Computed values

According to harmonic transition-state theory on r2SCAN+rVV10//rev-vdW-DF2, the reaction Ni(CH2CHCH2)(Cp)* → Ni(Cp)* + CH2CHCH2* on Ni-terminated δ-Ni2Si(100) (axes b < a < c) precovered with 1.9 CH2CHCH2 per nm² (simulation cell of 1.05 nm² in the surface plane) (remark: the same calculation in rev-vdW-DF2 missed its lab check on clean surfaces' barriers; the layer rearranges into a higher form than its reference, and a lower one may exist; an adsorbate's ring lies on the surface, and has nearly left its metal; no saddle was found on the path; may be too fast, as any rise to the separated fragments isn't counted) has a log10 of the forward rate constant in s⁻¹ (200 °C) of 6.6, a log10 of the forward rate constant in s⁻¹ (300 °C) of 8.0 and a log10 of the forward rate constant in s⁻¹ (400 °C) of 9.0.
According to DD-RSH-CAM + a hydrogenic model with r2SCAN's band mass, Cl substituting for Se (Cl<sub>Se</sub>) in Zn<sub>4</sub>SeS<sub>3</sub> (P-43m) (chemically ordered alloy) (remark: this method missed its lab check) has a transition level above valence band (+1/0) of 3.67 eV and a transition level below conduction band (+1/0) of 0.03 eV.
At the r2SCAN+rVV10//rev-vdW-DF2 level, the dissociation of adsorbed CH<sub>3</sub>CH(CH<sub>3</sub>)OH to adsorbed CH<sub>3</sub>CH(CH<sub>2</sub>)OH and H on Rh(111) with 1.9 preadsorbed acetylacetonate ligands per nm² (1.57 nm² cell, acac: acetylacetonate) (remark: the same calculation in rev-vdW-DF2 missed its lab check on clean surfaces' barriers; the slab's lower magnetic state isn't used; the clean surface's cell may differ in width) shows an energy of the transition state less that on the clean surface, both relative to the gas of -0.14 eV.
According to r2SCAN+rVV10, the band of the antisymmetric Si-C stretch of CH3 bonded to Si (mixed with the rock of CH3 bonded to Si; 2 modes per cell) at the reacting site after the step O-H* + SiMe3(NMe2) → O-SiMe3* + HNMe2 on HfO<sub>2</sub>(-111) (monoclinic, hydroxylated, terminal OH 2.3/nm², bridging OH 2.3/nm²) (lateral cell size 1.3 nm²) (remark: such values missed their lab check in r2SCAN+rVV10; the product may have lower forms) has a harmonic wavenumber of the band's lowest mode of 683 cm-1 and a harmonic wavenumber of the band's highest mode of 687 cm-1.
At the r2SCAN with half a core hole level, an O atom (neighbours In at 2.11 Å (which has 5 O), In at 2.18 Å (5 O), In at 2.19 Å (5 O), In at 2.25 Å (6 O)) in amorphous oxide with a metal composition of In:Ga:Zn = 10:1:1 (defect-free, melt-quenched sample 7, broadened by 1 eV, energy scale aligned to the experimental peak of ZnO) (remark: not checked against measurements; a learned potential made the glass) shows a peak cross-section of the O K-edge absorption (1st of 2 peaks) of 0.93 Mb and a peak cross-section of the O K-edge absorption (2nd of 2 peaks) of 1.00 Mb.
At the HSE06 on r2SCAN geometries level, a single interstitial La atom in a-GeO<sub>2</sub> (midgap Fermi level) (remark: not checked against measurements; a learned potential made the glass) shows a most stable charge state of 1 e.
According to r2SCAN+rVV10, the reaction Ni* + 2 Cl* + Hacnac(g) → Ni vacancy + NiCl(acnac)(g) + HCl(g) (acnac = 4-iminopent-2-en-2-olate) at a top Ni atom (originally bonded to 5 Cl) on NiCl<sub>2</sub>(10-14) (lateral cell area of 1.44 nm²) (remark: this method missed its lab check on which materials etch; another spin state is close in energy) has an overall reaction energy per atom removed of 3.01 eV.
At the HSE06 level, Sr substituting for Zr next to Ta substituting for Zr (Sr<sub>Zr</sub>–Ta<sub>Zr</sub>) in monoclinic zirconia (P2<sub>1</sub>/c) (charge -2, spin 1/2, about C1 symmetry, nucleus: Zr with 7 O at 2.06 to 2.27 Å, 3.42 Å from the atom with the most spin) (remark: hardly checked against measurements for such a metal; the isotropic part lacks core polarization) shows an axial ⁹¹Zr hyperfine coupling b (A∥ = a + 2b) of 0.51 MHz.
According to PBEsol (partly with r2SCAN force constants) + T-matrix and Boltzmann transport, Ti substituting for Al (Ti<sub>Al</sub>) in aluminum nitride (1 × 10^20 defects per cm^3, each with charge -1 and 2 unpaired electrons, no phonon scattering by free carriers) (remark: the same calculation in r2SCAN missed its lab check on dopants that give free carriers; the defect's scattering is probably a little low; leaves out scattering by the defect's spin or reorientation) has a lattice thermal conductivity at 300 K (perpendicular to c) of 149 W/(m K) and a lattice thermal conductivity at 300 K (along c) of 134 W/(m K).
At the harmonic transition-state theory on optB88-vdW//rev-vdW-DF2 level, the reaction SiH2Cl2* → SiHCl2* + H* on Si-terminated TaSi2(10-12) precovered with 7.9 Br per nm² (1.53 nm² cell) (remark: the same calculation in rev-vdW-DF2 missed its lab check on clean surfaces' barriers; the surface itself rearranges; the layer rearranges into a higher form than its reference, and a lower one may exist; the layer has a lower arrangement that the search missed; may include a further rebuilding of the surface; the barrier may be far too high, as the top wasn't joined to the reactant; no saddle, as the path falls straight to the products) shows a log10 of the backward rate constant in s⁻¹ (300 °C, per site at unit coverages) of 1.8.
According to HSE06, C substituting for Al next to Ge substituting for Al (C<sub>Al</sub>–Ge<sub>Al</sub>) in alpha-alumina (R-3c) (charge-state-specific ground-state geometry) (remark: not checked against measurements) has a change in formation energy at a hydrostatic volume change of -1.5% (charge +2, Fermi level at the valence band top) of 78 meV, a change in formation energy at a hydrostatic volume change of +1.5% (charge +2, Fermi level at the valence band top) of -85 meV, a change in formation energy at -2% biaxial strain in the (001) plane (charge +2, Fermi level at the valence band top) of 29 meV, a change in formation energy at +2% biaxial strain in the (001) plane (charge +2, Fermi level at the valence band top) of 339 meV, a change in formation energy at -1% strain under uniaxial stress along [100] (charge +2, Fermi level at the valence band top) of 9 meV and a change in formation energy at +1% strain under uniaxial stress along [100] (charge +2, Fermi level at the valence band top) of 63 meV.
At the r2SCAN level, an O atom (bonded to 2 In and 1 Zn; to 2 In and 2 Zn without the defect; 2.88 Å from the defect) at interstitial H (charge +1; as a hydroxyl; nearest metals In at 2.6 Å, In at 2.6 Å, In at 2.7 Å, Zn at 2.8 Å and Zn at 2.9 Å) in amorphous InZnO_x (In/Zn = 2/1) (remark: not checked against measurements; a learned potential made the glass; without the cell's charged background, about 0.2 eV higher per unit of positive charge; with the core hole its sign may differ) shows an initial-state O 1s binding-energy shift (relative to its element's mean in the defect-free film) of -0.11 eV and an initial-state O 1s binding-energy shift (relative to the same atom without the defect) of 0.02 eV.
At the B3LYP-D4/C-PCM level, GeH<sub>2</sub>(OH)-SiH<sub>3</sub> Ge-Si bond oxidation by peracetic acid (PAA) with HF in water, cluster model of SiGe (microsolvated by 3 additional waters, 1 M etchant with its components preassociated, oxidation via a stepwise route) (remark: this method missed its lab check; ωB97M-V's barriers for Ge and SiGe are far above those from measured etch rates) shows a Gibbs energy rise at 25 °C (between the two points that set ωB97M-V's barrier) of 63.3 kJ/mol.
At the HSE06 level, Al on Zn's site next to Cu on Zn's site in wurtzite ZnO (P63mc) (charge +1, spin 1/2, about Cs symmetry, nucleus: O with 1 Cu at 1.92 Å and 3 Zn at 1.99 Å, 1.92 Å from the atom with the most spin) shows an isotropic ¹⁷O hyperfine coupling a of -36.2 MHz, an axial ¹⁷O hyperfine coupling b (A∥ = a + 2b) of -15.3 MHz, a quadrupole coupling eQVzz/h of ¹⁷O of -1.75 MHz, a field-gradient asymmetry η of 0.00, a net spin on the atom (in its Voronoi cell) of 0.085 electrons and a net s spin on the atom (in its PAW sphere) of 0.005 electrons.
According to HSE06, Zn replacing Si near the interface of an amorphous SiO<sub>2</sub> layer on amorphous InGaZnO<sub>4</sub> (layer: amorphous SiO<sub>2</sub>, distance from interface 1: 1.0 Å, bonded atoms: 4 O) (remark: one site in one model; not converged with the cell's size; this method missed its lab check) has an effective correlation energy U (charge -1) of 0.57 eV.
According to r2SCAN, 3:1:2 amorphous In-Mg-Zn oxide (In:Mg:Zn atomic ratio) (remark: a learned potential made the glass; not checked against measurements) has a share of Mg atoms with coordination number 4 of 42 %, a share of Mg atoms with coordination number 5 of 46 % and a share of Mg atoms with coordination number 6 of 12 %.
According to r2SCAN ΔSCF, an O atom (neighbours Zn at 1.94 Å (which has 4 O), Zn at 1.99 Å (4 O), Zn at 2.06 Å (4 O), Zn at 2.07 Å (4 O); 3.94 Å from the defect) at an O vacancy (charge 0; the missing O was bonded to 4 Zn; nearest metals Zn at 1.2 Å, Zn at 1.5 Å, Zn at 2.6 Å, Zn at 3.0 Å and Zn at 3.0 Å) in amorphous InZnO_x (In/Zn = 1/3) (remark: not checked against measurements; a learned potential made the glass; it may ionize in a larger cell; includes a lasting rearrangement of the glass) has a core-level O 1s binding-energy shift (relative to its element's mean in the defect-free film) of 0.15 eV.
According to LAK on r2SCAN geometries, an In atom (bonded to 6 O; 3.99 Å from the defect) at an O vacancy (charge 0; the missing O was bonded to 1 Ga and 3 Zn; nearest metals Ga at 1.6 Å, Zn at 1.7 Å, Zn at 1.9 Å, Zn at 2.4 Å and Zn at 3.4 Å) in amorphous oxide with a metal composition of In:Ga:Zn = 2:1:3 (remark: such values missed their lab check, which had only other elements; a learned potential made the glass) has a quadrupole coupling C_Q of ¹¹⁵In of 207 MHz.
According to r2SCAN-D4//ωB97X-D3(BJ), the initial complex formed between Sc(NH<sub>2</sub>)<sub>2</sub>Br and NH<sub>3</sub> in the gas phase before protolytic cleavage to Sc(NH<sub>2</sub>)<sub>3</sub> and HBr (spin singlet) (remark: not checked against measurements) has an enthalpy at 298 K relative to the separated reactants of -116.1 kJ/mol.
At the r2SCAN level, a single interstitial Au atom in a-Ir<sub>45</sub>Ta<sub>55</sub> (inserted into the largest voids, then relaxed, average over sites) (remark: not checked against measurements; a learned potential made the glass) shows a solution energy (against bulk Au) of 0.72 eV and a solution energy at the easiest hop's saddle (against bulk Au) of 2.47 eV.
At the r2SCAN+rVV10 level, the reaction O-Al(OH)(OiPr)* + H2O → O-Al(OH)2* + iPrOH (co-reactant's ligand exchange; following O-H* + AlMe2(OiPr) → O-AlMe(OiPr)* + CH4 and then O-AlMe(OiPr)* + H2O → O-Al(OH)(OiPr)* + CH4; the grafted Al is bonded to one O and one OH of the surface) on α-cristobalite SiO<sub>2</sub>(101) slab with 4.9 single Si–OH groups per square nanometer of surface (periodic cell with a 1.63 nm² cross section) (remark: this method missed its lab check on barriers) shows an activation barrier (from the adsorbed state) of 0.32 eV, a transition-state energy (relative to the separated reactants) of -0.73 eV, a reverse barrier (from the adsorbed products) of 0.12 eV and an overall barrier (largest rise from any state to a later one, desorption included) of 1.22 eV.
At the RPBE//rev-vdW-DF2 level, CCCHCHCC* dissociation into CCHCHCC* and C* on Ir(100) (remark: not checked against measurements) shows a reaction energy (each species adsorbed separately) of -0.02 eV.
At the LAK with a full core hole on r2SCAN geometries level, an O atom (neighbours Ga at 1.85 Å (which has 4 O), Zn at 1.97 Å (4 O), Zn at 2.01 Å (4 O), Zn at 2.03 Å (3 O); 3.35 Å from the defect) at an O vacancy (charge 0; the missing O was bonded to 4 Zn; nearest metals Zn at 1.5 Å, Zn at 1.7 Å, Zn at 2.4 Å, Zn at 2.9 Å and Zn at 3.0 Å) in amorphous GaZnO_x (Ga/Zn = 1/5) (broadening = 1 eV, energy calibrated to expt. ZnO peak) (remark: such values missed their lab check; a learned potential made the glass; includes a lasting rearrangement of the glass) shows an onset of the O K-edge absorption (where the cross-section reaches 0.25 Mb) of 532.68 eV, a centroid of the O K-edge absorption (over 528 to 548 eV) of 538.60 eV, a peak energy of the O K-edge absorption (1st of 2 peaks) of 536.2 eV and a peak energy of the O K-edge absorption (2nd of 2 peaks) of 538.2 eV.
According to r2SCAN ΔSCF on HSE06 geometries, a Ga atom (bonded to 4 O at 1.89 to 2.01 Å and 1 F at 1.95 Å; bonded to the added F; 1.1 Å into the amorphous In3GaZn2O8 from the interface) at an O vacancy with added 2 F (charge 0; 0.7 Å into the amorphous In3GaZn2O8 from the interface) in a stack of amorphous Al2O3 on amorphous In3GaZn2O8 (remark: atoms' shifts narrowly missed their lab check; one small model of the interface) has a core-level Ga 2p binding-energy shift (relative to the mean line inside the amorphous In3GaZn2O8 without the defect) of 0.70 eV.
At the r2SCAN+rVV10 level, a bilayer of GaSe-type GaInSe2 (Se-In-Ga-Se from the bottom) on ZrSe2 with its upper layer shifted 5/12 of the cell's long diagonal from AbC CaaC stacking (stacking letters from the bottom up, uppercase anions and lowercase cations, common strained lattice, AbC AbbA at a shift of 1/3) (remark: not checked against measurements) shows an energy relative to AbC AbbA stacking of 10.11 meV per unit cell, an interlayer spacing between the facing atomic planes of 3.193 Å and an electrostatic potential step (vacuum above minus below) of 335.1 mV.
According to ωB97X-D3(BJ), the pre-addition complex of WO<sub>2</sub>Cl<sub>2</sub> with HCOOH en route to WO(HCOO)(OH)Cl<sub>2</sub> in the gas phase (spin singlet) has an entropy at 298 K and 1 bar relative to the separated reactants of -170.2 J/(mol K) and a total Hirshfeld charge on the first reactant's atoms of -0.12 e.
According to PBE0-D3(BJ) on r2SCAN+rVV10 geometries, the reaction Si-O + HF → Si-F + H-O of one molecule with one Si-O bond in amorphous La2Si2O7 (at one 1.66 Å bond picked as typical, with the attacked Si bonded to 4 O, and the leaving O to 2 Si at an angle of 118° to the bond) (remark: barely checked against measurements; a learned potential made the glass; other bonds change too; probably about 0.2 eV too low, to judge by coupled cluster on molecules; the search is unsure in glasses with a metal; the highest of 2 saddles; includes the molecule's move from another atom, where it may react more easily; the attacked bond doesn't fully break) has an activation barrier (from the molecule's lowest state beside the bond) of 0.60 eV.
According to ωB97X-D3(BJ), gaseous Sn(CH3)3Br has a dipole moment of 3.41 D.
According to r2SCAN, O substituting for N next to the H interstitial (O<sub>N</sub>–H<sub>i</sub>) in gallium nitride (net spin moment: 0 μB for charge +2, 1 μB for charge +1, metastable defect configuration for charge +2) (remark: one charge is never the lowest (negative U); the pair isn't bound at some charges; such energies were too low in their lab check) has a vertical photoionization energy (electron release from charge +1) of 1.13 eV and a vertical emission energy if radiative (hole capture at charge +1) of 1.23 eV.
According to r2SCAN, an O atom (bonded to 2 In and 2 Zn; 2.68 Å from the defect) at an O vacancy holding one H (charge -1; as H on metal; the missing O was bonded to 1 In, 1 Ga and 1 Zn; nearest metals Zn at 1.5 Å, In at 2.1 Å, Ga at 2.5 Å, Zn at 3.3 Å and Zn at 3.4 Å) in amorphous In-Ga-Zn oxide (In:Ga:Zn = 5:1:3) (remark: such values missed their lab check; a learned potential made the glass; it may ionize in a larger cell; metals trap two of the electrons, and in HSE06 such forms are almost never as stable as charge +1) has a quadrupole coupling C_Q of ¹⁷O of 2.64 MHz and a field-gradient asymmetry η of 0.54.
According to TASK on r2SCAN geometries, Si-substituted AlSb (F-43m, 3.12% Si occupancy on the Al site, 5.4×10²⁰ cm⁻³) (periodically arranged neutral impurities, cell dimensions from r2SCAN+rVV10 for the undoped crystal, no spin-orbit interaction) (remark: not checked against measurements; the conduction band edge is ill-defined) has a shift on doping of the lowest level into which the conduction band edge splits (minority spin) of -0.192 eV, a spectral weight of the lowest level into which the conduction band edge splits (minority spin) of 27 %, a shift on doping of the second-lowest level into which the conduction band edge splits (minority spin) of 0.017 eV and a spectral weight of the second-lowest level into which the conduction band edge splits (minority spin) of 66 %.
At the transition-state theory on HSE06-D3(BJ)//r2SCAN+rVV10 level, the reaction O-H* + Sn(iPr)(NMe2)3 → O-Sn(iPr)(NMe2)2* + HNMe2 (first ligand exchange) on hydroxylated β-Ga2O3(010), with 5.8 terminal OH and 5.8 bridging OH per nm² (1.37 nm² cell) (remark: r2SCAN+rVV10 missed its lab check on barriers; a lower path may exist) shows a log10 of the rate constant of crossing the barrier in s⁻¹ (from the adsorbed state, 100 °C) of 11.0, a log10 of the rate constant of crossing the barrier in s⁻¹ (from the adsorbed state, 200 °C) of 11.4, a log10 of the rate constant of crossing the barrier in s⁻¹ (from the adsorbed state, 300 °C) of 11.7 and a log10 of the rate constant of crossing the barrier in s⁻¹ (from the adsorbed state, 400 °C) of 11.9.